First-principles data

## intermetallic NbRh4Al5(110) [P4/mmm], t_film = 4.2 Å
HISS results
remark: doubtful: it includes the strain energy of another functional's geometry
surface energy: 2.2 J/m²

## intermetallic Au5Sn4(001) [I4/m], t_film = 6.1 Å
r2SCAN results
remark: doubtful: it includes the strain energy of another functional's geometry
surface energy: 0.4 J/m²

## hafnium molybdenum germanide (HfMoGe) [Pnma], (001) surface plane, t_film = 12.4 Å
LDA results
remark: doubtful: it includes the strain energy of another functional's geometry
surface energy: 2.5 J/m²

## RhCu5 [R32], (10-10) surface, 7.6 Å film
MACE-MPA-0 (machine-learned potential) results
surface energy: 1.6 J/m²

## intermetallic Sc5AuAl4(110) [P4/mmm], t_film = 7.1 Å
r2SCAN results
surface energy: 1.4 J/m²

## Hf2ZrMo3N6 [P-62m], (10-10) surface, 8.8 Å film
HSE06 results
remark: doubtful: it includes the strain energy of another functional's geometry
surface energy: 2.4 J/m²

## intermetallic PtNi2(010) [Cmcm], t_film = 11.0 Å
optB88-vdW results
remark: doubtful: it includes the strain energy of another functional's geometry
surface energy: 2.3 J/m²

## ordered CaS0.8Se0.2(110) [C2/m], t_film = 7.6 Å
HSE06 results
surface energy: 1.1 J/m²

## magnesium copper indium telluride (MgCuInTe3) [Cm], (010) surface plane, t_film = 6.6 Å
PET-OMat-S (machine-learned potential) results
surface energy: 0.3 J/m²

## hafnium molybdenum nitride (HfMoN2) [P-6m2], (11-20) surface plane, t_film = 7.3 Å
r2SCAN results
surface energy: 2.4 J/m²

## CuMn2As2O8(001) [P-1], t_film = 18.5 Å
HSE12 results
remark: doubtful: it includes the strain energy of another functional's geometry
surface energy: 0.4 J/m²

## Cd2MgSSe2(010) [Cmc2_1], t_film = 10.9 Å
PBEsol results
surface energy: 0.4 J/m²

## ordered Cd0.5Hg0.5S(11-20) [R3m], t_film = 4.1 Å
SCAN results
remark: doubtful: it includes the strain energy of another functional's geometry
surface energy: 0.3 J/m²

## NbMo4 [Fmmm], (010) surface, 9.0 Å film
N12 results
remark: doubtful: it includes the strain energy of another functional's geometry
surface energy: 3.0 J/m²

## Ni2GaGe2 [Pmmn], (100) surface, 4.0 Å film
r2SCAN+rVV10 results
surface energy: 1.2 J/m²

## cerium cobalt germanide (CeCoGe3) [I4mm], (100) surface plane, t_film = 10.6 Å
HSE06 results
remark: doubtful: it includes the strain energy of another functional's geometry
surface energy: 1.1 J/m²

## titanium molybdenum gallium carbide (TiMo3Ga2C2) [P3m1], (11-20) surface plane, t_film = 4.5 Å
PET-MAD-S 1.6 (machine-learned potential) results
surface energy: 2.4 J/m²

## zirconium zinc indium carbide (Zr4ZnInC2) [P-6m2], (11-20) surface plane, t_film = 6.6 Å
PET-OMat-S (machine-learned potential) results
surface energy: 1.7 J/m²

## Sc6C2Bi3(101) [I4/mmm], t_film = 4.3 Å
HSE06 results
remark: doubtful: it includes the strain energy of another functional's geometry
surface energy: 1.0 J/m²

## intermetallic PtCuAl4(100) [C2/m], t_film = 20.2 Å
HSEsol results
remark: doubtful: it includes the strain energy of another functional's geometry
surface energy: 1.4 J/m²

## silver antimonide (AgSb3) [R-3m], (11-20) surface plane, t_film = 12.6 Å
rMS-RPBEl results
remark: doubtful: it includes the strain energy of another functional's geometry
surface energy: 0.4 J/m²

## Ti4AuC2As [P-6m2], (11-20) surface, 4.6 Å film
HSE06 results
remark: doubtful: it includes the strain energy of another functional's geometry
surface energy: 2.2 J/m²

## HgCu2GeSSe3(010) [Cm], t_film = 4.0 Å
PBEsol results
surface energy: 0.4 J/m²

## barium antimonide (Ba5Sb4) [Cmce], (001) surface plane, t_film = 4.5 Å
r2SCAN results
surface energy: 0.5 J/m²

## strontium ruthenium aluminum oxide (SrRuAlO6) [P312], (11-20) surface plane, t_film = 5.0 Å
MACE-MPA-0 (machine-learned potential) results
surface energy: 0.5 J/m²

## intermetallic Sc3NiZn2(110) [P4/mmm], t_film = 9.1 Å
SG4 results
remark: doubtful: it includes the strain energy of another functional's geometry
surface energy: 1.5 J/m²

## Ti6CN2O3 [C2/m], (100) surface, 12.8 Å film
r2SCAN results
surface energy: 1.5 J/m²

## barium palladium phosphide (BaPd8P2) [C2/m], (001) surface plane, t_film = 7.5 Å
PBEsol results
surface energy: 1.4 J/m²

## ScAgGa [Immm], (100) surface, 8.9 Å film
HSE06 results
remark: doubtful: it includes the strain energy of another functional's geometry
surface energy: 1.4 J/m²

## AlMn4C2As(11-20) [P-6m2], t_film = 7.3 Å
LDA results
remark: doubtful: it includes the strain energy of another functional's geometry
surface energy: 2.3 J/m²

## Y2AuCuSi2 [P-6m2], (11-20) surface, 6.3 Å film
r2SCAN+SOC results
remark: doubtful: it includes the strain energy of another functional's geometry
surface energy: 1.6 J/m²

## barium iridium arsenide (BaIrAs2) [Cmcm], (100) surface plane, t_film = 11.5 Å
PBEsol results
surface energy: 0.9 J/m²